{"compound": "amorphous Ga2O3", "system": "O atom (bonded to 3 Ga; 2.68 Å from the defect) at an O vacancy holding two H (charge +2; as one H on metal and a hydroxyl; the missing O was bonded to 3 Ga; nearest metals Ga at 1.8 Å, Ga at 1.9 Å, Ga at 2.3 Å, Ga at 3.0 Å and Ga at 3.7 Å)", "method": "LAK on r2SCAN geometries", "remark": "such values missed their lab check; a learned potential made the glass", "¹⁷O C_Q [MHz]": 5.64}
{"compound": "amorphous indium gallium zinc oxide with an atomic ratio of In:Ga:Zn = 3:2:1", "system": "O atom (bonded to 3 In; to 3 In and 1 Ga without the defect; 2.65 Å from the defect) at an O vacancy (charge +2; the missing O was bonded to 4 In; nearest metals In at 2.3 Å, In at 2.4 Å, In at 2.6 Å, In at 2.7 Å and Ga at 3.3 Å)", "method": "LAK on r2SCAN geometries", "remark": "such values missed their lab check; a learned potential made the glass; the structure isn't a minimum in HSE06", "¹⁷O C_Q [MHz]": 3.05}
{"compound": "In2O3 with an amorphous structure", "system": "O atom (bonded to 4 In at 2.12 to 2.35 Å), defect-free, quenched sample 7", "method": "DFT-r2SCAN", "remark": "such values missed their lab check; a learned potential made the glass", "¹⁷O C_Q [MHz]": 1.09, "quadrupolar asymmetry": 0.62}
{"compound": "a-InGaO (In:Ga = 3:1)", "system": "O atom (bonded to 2 In and 1 Ga; 3.63 Å from the defect) at an O vacancy (charge +2; the missing O was bonded to 3 In and 1 Ga; nearest metals Ga at 2.0 Å, In at 2.3 Å, In at 2.7 Å, In at 2.8 Å and In at 3.1 Å)", "method": "DFT-r2SCAN", "remark": "such values missed their lab check; a learned potential made the glass", "¹⁷O C_Q [MHz]": 5.19, "quadrupolar asymmetry": 0.28}
{"compound": "a-InZnO (In:Zn = 1:3)", "system": "O atom (neighbours Zn at 1.89 Å (which has 3 O), Zn at 2.06 Å (4 O), Zn at 2.06 Å (4 O), In at 2.25 Å (5 O); 1.57 Å from the defect) at an O vacancy (charge +2; the missing O was bonded to 1 In and 3 Zn; nearest metals Zn at 2.1 Å, Zn at 2.1 Å, In at 2.5 Å, Zn at 2.8 Å and In at 3.3 Å)", "method": "LAK on r2SCAN geometries", "remark": "such values missed their lab check; a learned potential made the glass", "¹⁷O C_Q [MHz]": -1.19, "quadrupolar asymmetry": 0.44}
{"compound": "amorphous indium gallium zinc oxide with an atomic ratio of In:Ga:Zn = 1:3:6", "system": "O atom (bonded to 4 Zn at 1.87 to 2.10 Å), defect-free, quenched sample 8", "method": "DFT-r2SCAN", "remark": "such values missed their lab check; a learned potential made the glass; the sign means little, as η is near 1", "¹⁷O C_Q [MHz]": -2.39, "quadrupolar asymmetry": 0.92}
{"compound": "amorphous Ga-Zn oxide (Ga:Zn = 1:2)", "system": "O atom (bonded to 2 Ga and 2 Zn at 1.83 to 2.43 Å), defect-free, quenched sample 6", "method": "HSE06 on r2SCAN geometries", "remark": "such values missed their lab check; a learned potential made the glass", "¹⁷O C_Q [MHz]": 5.25}
{"compound": "a-InGaO (In:Ga = 1:1)", "system": "O atom (bonded to 2 In and 1 Ga; 3.15 Å from the defect) at an O vacancy holding one H (charge -1; as H on metal; the missing O was bonded to 3 In and 1 Ga; nearest metals Ga at 1.5 Å, In at 2.4 Å, In at 2.4 Å, In at 2.5 Å and Ga at 3.6 Å)", "method": "HSE06 on r2SCAN geometries", "remark": "such values missed their lab check; a learned potential made the glass; it may ionize in a larger cell; metals trap two of the electrons, and in HSE06 such forms are almost never as stable as charge +1", "¹⁷O C_Q [MHz]": 6.05}
{"compound": "amorphous indium gallium zinc oxide with an atomic ratio of In:Ga:Zn = 3:1:1", "system": "O atom (bonded to 2 In and 2 Zn; to 1 In and 2 Zn without the defect; 3.33 Å from the defect) at an O vacancy holding one H (charge -1; as H on metal; the missing O was bonded to 2 In and 2 Zn; nearest metals Zn at 1.7 Å, In at 1.9 Å, Zn at 2.2 Å, In at 2.4 Å and Zn at 3.3 Å)", "method": "HSE06 on r2SCAN geometries", "remark": "such values missed their lab check; a learned potential made the glass; it may ionize in a larger cell; metals trap two of the electrons, and in HSE06 such forms are almost never as stable as charge +1", "¹⁷O C_Q [MHz]": 3.94}
{"compound": "amorphous indium gallium zinc oxide with an atomic ratio of In:Ga:Zn = 2:1:2", "system": "O atom (bonded to 1 In, 1 Ga and 2 Zn; 2.92 Å from the defect) at an O vacancy holding one H (charge -1; as H on metal; the missing O was bonded to 3 In and 1 Zn; nearest metals In at 1.8 Å, In at 2.2 Å, Zn at 2.2 Å, In at 2.3 Å and Zn at 3.7 Å)", "method": "LAK on r2SCAN geometries", "remark": "such values missed their lab check; a learned potential made the glass; it may ionize in a larger cell; metals trap two of the electrons, and in HSE06 such forms are almost never as stable as charge +1", "¹⁷O C_Q [MHz]": -2.77}
{"compound": "a-GaZnO (Ga:Zn = 1:1)", "system": "O atom (bonded to 3 Ga; 3.12 Å from the defect) at an O vacancy holding one H (charge -1; as H on metal; the missing O was bonded to 2 Ga and 1 Zn; nearest metals Zn at 1.7 Å, Ga at 1.9 Å, Zn at 2.5 Å, Zn at 3.0 Å and Ga at 3.1 Å)", "method": "LAK on r2SCAN geometries", "remark": "such values missed their lab check; a learned potential made the glass; metals trap two of the electrons; includes a lasting rearrangement of the glass", "¹⁷O C_Q [MHz]": 4.48}
{"compound": "amorphous In-Ga-Zn oxide (In:Ga:Zn = 2:3:1)", "system": "O atom (bonded to 1 In and 3 Ga; to 1 In and 2 Ga without the defect; 3.58 Å from the defect) at an O vacancy holding one H (charge -1; as H on metal; the missing O was bonded to 1 In and 2 Ga; nearest metals In at 1.8 Å, Ga at 1.8 Å, Ga at 2.4 Å, Zn at 2.8 Å and In at 2.9 Å)", "method": "DFT-r2SCAN", "remark": "such values missed their lab check; a learned potential made the glass; metals trap two of the electrons, and in HSE06 such forms are almost never as stable as charge +1", "¹⁷O C_Q [MHz]": -2.71, "quadrupolar asymmetry": 0.28}
{"compound": "a-InGaO (In:Ga = 1:2)", "system": "O atom (bonded to 2 In and 1 Ga; 3.37 Å from the defect) at interstitial H (charge -1; as a hydroxyl; nearest metals Ga at 2.3 Å, Ga at 2.5 Å, Ga at 2.5 Å, Ga at 2.6 Å and In at 3.0 Å)", "method": "HSE06 on r2SCAN geometries", "remark": "such values missed their lab check; a learned potential made the glass; metals trap two of the electrons, and in HSE06 such forms are almost never as stable as charge +1; includes a lasting rearrangement of the glass", "¹⁷O C_Q [MHz]": -2.55}
{"compound": "amorphous indium gallium zinc oxide with an atomic ratio of In:Ga:Zn = 1:2:1", "system": "O atom (bonded to 2 In and 1 Ga; 3.50 Å from the defect) at interstitial H (charge +1; as a hydroxyl; nearest metals Ga at 2.5 Å, Ga at 2.5 Å, Zn at 2.9 Å, In at 3.0 Å and In at 4.0 Å)", "method": "DFT-r2SCAN", "remark": "such values missed their lab check; a learned potential made the glass; includes a lasting rearrangement of the glass", "¹⁷O C_Q [MHz]": 5.67, "quadrupolar asymmetry": 0.25}
{"compound": "amorphous In-Ga-Zn oxide (In:Ga:Zn = 1:4:1)", "system": "O atom (neighbours Ga at 1.85 Å (which has 4 O), Ga at 1.90 Å (5 O), In at 2.12 Å (6 O); 3.77 Å from the defect) at an O vacancy (charge +2; the missing O was bonded to 2 Ga and 1 Zn; nearest metals Zn at 2.0 Å, Ga at 2.4 Å, Ga at 3.0 Å, Zn at 3.5 Å and In at 3.6 Å)", "method": "HSE06 on r2SCAN geometries", "remark": "such values missed their lab check; a learned potential made the glass", "¹⁷O C_Q [MHz]": 5.16, "quadrupolar asymmetry": 0.35}
{"compound": "amorphous In-Zn oxide (In:Zn = 5:1)", "system": "O atom (neighbours Zn at 1.86 Å (which has 4 O), Zn at 2.01 Å (5 O), In at 2.12 Å (5 O), In at 2.27 Å (5 O); 2.72 Å from the defect) at an O vacancy (charge 0; the missing O was bonded to 2 In and 2 Zn; nearest metals In at 1.6 Å, Zn at 1.9 Å, In at 2.2 Å, Zn at 2.7 Å and In at 3.8 Å)", "method": "HSE06 on r2SCAN geometries", "remark": "such values missed their lab check; a learned potential made the glass; it may ionize in a larger cell", "¹⁷O C_Q [MHz]": 1.09, "quadrupolar asymmetry": 0.48}